4H-silicon carbide, (Cl_C–N_C) defect complex, 4H polytype, charge -1, spin 1/2, on the hexagonal site of C and the hexagonal site of C, about C1 symmetry, nucleus: C with 4 Si at 1.88 to 1.89 Å, 4.42 Å from the atom with the most spin by HSE06 → principal ¹³C hyperfine value (smallest in size) 22.1 MHz, principal ¹³C hyperfine value (middle in size) 22.2 MHz, principal ¹³C hyperfine value (largest in size) 26.5 MHz, core-polarization part of the isotropic ¹³C hyperfine coupling -0.98 MHz
cubic carbon in Fd-3m, no. 227, Be_C, charge +1, spin 3/2, about Td symmetry, nucleus: C with 4 C at 1.53 to 1.55 Å, 3.9 Å from the atom with the most spin, mean of 12 alike by HSE06 → principal ¹³C hyperfine value (smallest in size) 2.55 MHz, principal ¹³C hyperfine value (middle in size) 2.73 MHz, principal ¹³C hyperfine value (largest in size) 8.12 MHz, core-polarization part of the isotropic ¹³C hyperfine coupling -1.98 MHz